With r²SCAN, we obtain for Ti2Zn3Al3 (Pmmm) a crystal density of 5.20 g/cm3, an energy above the lowest-energy combination of other phases of -7 meV atom⁻¹, a cohesive energy per atom of 3.46 eV per atom and a total DOS at the Fermi energy of 0.35 per eV per atom. Calculations on CaMg2As2 (P-3m1) with r²SCAN yield a crystal density of 3.40 g/cm3, an energy above the lowest-energy combination of other phases of -107 meV atom⁻¹ and a cohesive energy per atom of 3.39 eV per atom. As measured, it has a density of 3.4 g/cm³ (Al2CaSi2 type, X-ray density). With r²SCAN, we obtain for SnSrBa3O6 (R-3c, #167) a crystal density of 6.16 g/cm3, an energy above the lowest-energy combination of other phases of 1 meV atom⁻¹ and a cohesive energy per atom of 5.25 eV per atom. Calculations on VMgBiO5 (P2_1/c, #14) with r2SCAN+U yield a crystal density of 5.43 g/cm3 and an energy above the lowest-energy combination of other phases of -19 meV atom⁻¹. When it is measured, the density is 5.455 g/cm³ (powder, calculated from X-ray cell, X-ray diffraction).